Calculations on tetragonal Br₄CuRb₂ (P4/mmm) with HSE06 yield a computed band-gap energy of 2.22 eV.
Calculations on rhombohedral Cu₂Hf₂Ti₃ (R3m) with r²SCAN yield a normalized volume derivative of the magnetic moment, (V/M)(dM/dV) of 1.13 and a bulk modulus of 124 GPa.
With r2SCAN+U, we obtain for cubic O₆PtPuRa₂ (Fm3̄m) a cell volume per atom of 15.4 Å3/atom.
With r2SCAN+rVV10 shifted to the HSE06 gap, we obtain for rhombohedral GdKSeTe (R3m) a computed offset of the absorption onset above the band gap of 0.34 eV, a photon energy at which the direct absorption coefficient reaches 10 μm⁻¹ of 2.87 eV, a direct optical absorption coefficient α at λ = 589 nm of 0.00 per μm and an ideal solar conversion efficiency of a 0.5 micron thick PV cell without phonon-assisted absorption of 12.7 %.
With r²SCAN, we obtain for hexagonal InY₃ (P6₃/mmc) an Y 4d projected DOS at the Fermi level (states/eV per Y atom) of 0.86, an In 5s projected DOS at the Fermi level (states/eV per In atom) of 0.016 and an In 5p projected DOS at the Fermi level (states/eV per In atom) of 0.20.
With HSE06, we obtain for tetragonal Mg₃₀NiO₃₂Ti (P4/mmm) a largest absolute integrated magnetization in any Ni atomic sphere of 0.95 μ_B and a largest absolute integrated magnetization in any Ti atomic sphere of 0.67 μ_B.
With r²SCAN, we obtain for orthorhombic AsOY₂ (Pmmn) a lightness in the CIE L*a*b* color space of 58, an a* of -5, a CIE b* of -1 and a C*ab of 5.
With HSE06, we obtain for monoclinic C₈H₇Co₂O₆P (Cc) a computed smallest direct gap of 3.90 eV.
Calculations on rhombohedral AgIn₃Se₈Sn₂ (R3m) with HSE06 yield a computed SOC-corrected band gap of 0.00 eV.
With r²SCAN, we obtain for orthorhombic PtRu₃Ti₄ (Pmmm) an elastic stiffness constant C11 of 337 GPa, an elastic stiffness constant C12 of 171 GPa, an elastic stiffness constant C13 of 167 GPa, an elastic stiffness constant C22 of 333 GPa, an elastic stiffness constant C23 of 157 GPa and an elastic stiffness constant C33 of 338 GPa.
With r²SCAN, we obtain for rhombohedral Al₂Cu₃ (R3̄m) a shear modulus of elasticity of 50.2 GPa, an E-modulus of 135 GPa, a Poisson's ratio ν of 0.34, a ρ of 6.45 g/cm3, a bulk modulus of 142 GPa and a universal anisotropy of 12. In experiments on Al2Cu3 (δ), the Young's modulus is 174.4 GPa (indentation modulus, assumed Poisson ratio 0.30, diffusion couple layer, Berkovich nanoindentation) and the density is 6.25 g/cm³.
Calculations on tetragonal trinickel silicide (I4/mmm) with r²SCAN yield a cell volume per atom of 10.4 Å3/atom.
Calculations on LaNiRhSnP (P4/nmm) with r²SCAN yield an EFG Vzz (La) of 4.48 ×10²¹ V/m², an EFG asymmetry (La) of 0.00, a magnitude of the La quadrupole coupling constant of 22.3 MHz, a highest La NQR frequency of 4.78 MHz, an EFG Vzz (Ni) of -1.97 ×10²¹ V/m² and an EFG asymmetry (Ni) of 0.00.
Calculations on orthorhombic Mg₂NiO₄ (Imma) with r2SCAN+U shifted to the HSE06 gap yield a refractive index for 589 nm light polarised parallel to the a-axis of 2.62, a refractive index at 589 nm for light polarized along b of 2.31 and a refractive index along the c axis at 589 nm of 2.51.
With r²SCAN, we obtain for triclinic LiH₂C₅O₄ (P1̄) a 1s orbital population per H atom (occupied states) of 0.6, a H 1s-band center vs. VBM (occupied states) of -6.29 eV, a 2p orbital population per C atom (occupied states) of 2.4, a C 2p-band center vs. VBM (occupied states) of -4.84 eV, a 2p orbital population per O atom (occupied states) of 4.7 and an O 2p-band center vs. VBM (occupied states) of -3.02 eV.
Calculations on orthorhombic NRhZr₃ (Cmcm) with r²SCAN yield a volume-normalized absorption cross section of a small nanosphere in water (400–700 nm) of 18 μm²/μm³ and a volume-normalized absorption cross section of a small nanosphere in water (700–1350 nm) of 4.6 μm²/μm³.